When the aqueous reaction in which HO2⁻, keeping its O-O bond, cleaves the Ti-N bond of TiF3-NHTi(OH)3, modelling the oxidized surface of a nitride of Ti (3 further explicit waters, etchant at 1 mol/L, a path on which the metal first binds the new group) is calculated with r2SCAN-D4/SMD//B3LYP-D4 (remark: this method missed its lab check; includes the metal's uptake of water; the metal may hold too few waters; forms with a further bridge, which can be much lower, were left out), the Gibbs free energy of the third intermediate (bond intact, new non-water ligand on the metal) relative to the separated reactants at 25 °C is -179.0 kJ mol⁻¹, the ΔG‡ of TS4 (Ti–N bond scission) measured from the separated reactants at 25 °C is -153.3 kJ mol⁻¹ and the free energy of the product complex with respect to the isolated reactants at 25 °C is -227.6 kJ mol⁻¹.

We ran r2SCAN-D4/SMD//B3LYP-D4 on the Si-O bond-breaking step in the wet etch of SiF3-OZr(OH)3 (cluster model of Zr silicate) by aqueous F⁻ (3 further explicit waters, etchant at 1 mol/L, associative path) (remark: this method missed its lab check; includes the metal's uptake of water; the metal may hold too few waters; forms with a further bridge, which can be much lower, were left out) and found that its Gibbs free energy of the third intermediate (adduct) relative to the separated reactants at 25 °C is -61.5 kJ mol⁻¹, its ΔG‡ of TS4 (Si–O bond scission) measured from the separated reactants at 25 °C is -22.3 kJ mol⁻¹ and its free energy of the product complex with respect to the isolated reactants at 25 °C is -40.6 kJ mol⁻¹.

When the aqueous cleavage of the Si-N bond of Si(NH2)(OH)2-N(SiH3)2 (a cluster model of silicon nitride) by two HF (3 further explicit waters, etchant at 1 mol/L, its parts already together, associative path) is calculated with ωB97M-V/C-PCM//B3LYP-D4 (remark: this method missed its lab check), the Gibbs free energy of the third intermediate (adduct) relative to the separated reactants at 25 °C is -40.1 kJ mol⁻¹, the G(TS4) − G(separated reactants) at 25 °C (TS4 involving 3 H transfers) is -1.7 kJ mol⁻¹, the Gibbs free energy change from the separated reactants to the fourth intermediate (an adduct) at 25 °C is -56.8 kJ mol⁻¹, the relative Gibbs energy of transition state 5 (Si–N scission, 25 °C, separated reactants = 0) is -40.8 kJ mol⁻¹ and the free energy of the product complex with respect to the isolated reactants at 25 °C is -84.2 kJ mol⁻¹.

When hydrolysis of the Si–Ge bond in the SiGe cluster model Si(OH)3-Ge(GeH3)3 by H2O in aqueous solution (3 further explicit waters, in pure water, associative path) is calculated with ωB97M-V/C-PCM//B3LYP-D4 (remark: this method missed its lab check), the ΔG(INT3) vs. separated reactants (bond broken, new group on the center, 25 °C) is 43.7 kJ mol⁻¹, the TS4 Gibbs energy ΔG referenced to the separate reactants at 25 °C (transfer of hydrogen) is 37.5 kJ mol⁻¹ and the free energy of the product complex with respect to the isolated reactants at 25 °C is -59.8 kJ mol⁻¹.

When the aqueous cleavage of the Si-O bond of SiF3-OSi(OH)3 (a cluster model of SiO2) by HF (6 further explicit waters, etchant at 1 mol/L, associative path) is calculated with PBE0-D3(BJ)/SMD//B3LYP-D4 (remark: this method missed its lab check), the Gibbs free energy of the third intermediate (adduct) relative to the separated reactants at 25 °C is -3.5 kJ mol⁻¹, the relative Gibbs free energy of transition state 4 at 25 °C (Si–O bond cleavage and H transfer, separated reactants = 0) is 17.0 kJ mol⁻¹ and the free energy of the product complex with respect to the isolated reactants at 25 °C is 1.0 kJ mol⁻¹.

When the aqueous reaction Si(NH2)2(OH)-NHSiH3 + HF2⁻ (Si–N scission, SiN_x cluster model) (2 further explicit waters, etchant at 1 mol/L, associative path) is calculated with LC-ωPBE-D3(BJ)/SMD//B3LYP-D4 (remark: this method missed its lab check), the Gibbs free energy of the third intermediate (adduct) relative to the separated reactants at 25 °C is 35.8 kJ mol⁻¹, the relative Gibbs free energy of transition state 4 at 25 °C (Si–N bond cleavage and H transfer, separated reactants = 0) is 50.8 kJ mol⁻¹ and the free energy of the product complex with respect to the isolated reactants at 25 °C is -38.8 kJ mol⁻¹.

When the aqueous Ti(OH)F2-OTi(OH)3 + H2O2 reaction (Ti–O cleaved, etchant O–O bond preserved, TiO2 cluster model) (3 further explicit waters, etchant at 1 mol/L, a path on which the metal first binds the new group) is calculated with ωB97M-V/SMD//B3LYP-D4 (remark: this method missed its lab check; includes the metal's uptake of water; the metal may hold too few waters; forms with a further bridge, which can be much lower, were left out), the Gibbs free energy of the third intermediate (bond intact, new non-water ligand on the metal) relative to the separated reactants at 25 °C is -55.3 kJ mol⁻¹, the ΔG‡ of TS4 (Ti–O bond scission) measured from the separated reactants at 25 °C is -17.0 kJ mol⁻¹ and the free energy of the product complex with respect to the isolated reactants at 25 °C is -40.4 kJ mol⁻¹.

When the aqueous cleavage of the Si-N bond of Si(NH2)2-NH in the ring Si(NH2)2NH(SiH2NH)3 (a cluster model of silicon nitride) by water (helped by H3PO4) (3 further explicit waters, etchant at 1 mol/L, associative path) is calculated with r2SCAN-D4/SMD//B3LYP-D4 (remark: this method missed its lab check), the Gibbs free energy of the third intermediate (adduct) relative to the separated reactants at 25 °C is -24.0 kJ mol⁻¹, the Gibbs free energy change from the separated reactants to the fourth intermediate (an adduct) at 25 °C is -33.4 kJ mol⁻¹, the relative Gibbs energy of transition state 5 (Si–O scission, 25 °C, separated reactants = 0) is -1.5 kJ mol⁻¹, the relative Gibbs energy of intermediate 5 (adduct, 25 °C, separated reactants = 0) is -62.2 kJ mol⁻¹, the relative free energy of the H-transfer TS6 with respect to the isolated reactants at 25 °C is -39.3 kJ mol⁻¹ and the INT6 adduct free energy at 25 °C referenced to infinitely separated reactants is -41.4 kJ mol⁻¹.